DFT results

* Hf2MgBa2K2O5F6 [P4/nmm]: r2SCAN+rVV10 (remark: or more) largest principal value of the conduction-band effective mass tensor 50 mₑ, mh* along the heaviest direction 50 mₑ